r2SCAN run on Ca-Zn-Sn compound CaZnSn (P6₃mc, hexagonal), pressurized to 1.5 GPa (remark: without LO-TO splitting) finished: highest zone-center phonon = 232 cm-1
PET-MAD-S 1.6 (machine-learned potential) run on Sr-Cu-Sn compound SrCu₂Sn₂ (C2/m, monoclinic), -1% uniaxial strain parallel to [001] (remark: without LO-TO splitting) finished: highest zone-center phonon = 208 cm-1
PET-OMat-S+D3(BJ) (machine-learned potential) run on lanthanum titanium tantalum oxide (LaTi₂TaO₈) (I4̄m2, tetragonal) (remark: without LO-TO splitting) finished: highest zone-center phonon = 858 cm-1
vdW-DF2 run on BaBrPSr (R3m, rhombohedral) (remark: without LO-TO splitting) finished: highest zone-center phonon = 229 cm-1
PET-OMAD-S (machine-learned potential) run on Mg-Ti-Pd compound Mg₂Ti₂Pd (I4/mmm, tetragonal) (remark: without LO-TO splitting) finished: highest zone-center phonon = 252 cm-1
r2SCAN run on stannite copper manganese tin selenide (remark: without LO-TO splitting) finished: highest zone-center phonon = 227 cm-1
HSE06 run on Ti-Fe compound Ti₄Fe (I4/m, tetragonal) (remark: without LO-TO splitting) finished: highest zone-center phonon = 309 cm-1
PBEsol run on Mn-Ga compound MnGa (Pm3̄m, cubic) (remark: without LO-TO splitting) finished: highest zone-center phonon = 263 cm-1
CHGNet 0.3.0 (machine-learned potential) run on cobalt hafnium silicide (Co₂HfSi₂) (I4/mmm, tetragonal), (100) biaxial strain, ε = -0.75% (remark: without LO-TO splitting) finished: highest zone-center phonon = 396 cm-1
PBEsol run on Co2As2O7 (C2/m), at 15 GPa (remark: without LO-TO splitting) finished: highest zone-center phonon = 1013 cm-1
SevenNet-0 (machine-learned potential) run on strontium bismuth hydride (Sr₂BiH₂) (I4/mmm, tetragonal), constrained to the Sr₂BiF₂ lattice (remark: without LO-TO splitting) finished: highest zone-center phonon = 964 cm-1
rVV10 run on ordered HfSe₁.₅Te₀.₅ (Cm, monoclinic), pressurized to 8 GPa (remark: without LO-TO splitting) finished: highest zone-center phonon = 222 cm-1